Calculated properties

| compound | system | method | remark | Gibbs energy of the reactant complex relative to the separated reactants (25 °C) [kJ/mol] | Gibbs energy of the intermediate relative to the separated reactants (adduct, 25 °C) [kJ/mol] | Gibbs energy of the second transition state relative to the separated reactants (Si-Cl breaks and H transfer, 25 °C) [kJ/mol] | Gibbs energy of the product complex relative to the separated reactants (25 °C) [kJ/mol] |
|---|---|---|---|---|---|---|---|
| the aqueous cleavage of the Si-Cl bond of Si(SiH3)3-Cl (a cluster model of silicon after a halogen's etch) by water | 2 further explicit waters, in pure water, associative path | ωB97M-V/SMD//B3LYP-D4 | this method missed its lab check | 22.0 | 17.0 | 30.8 | 25.8 |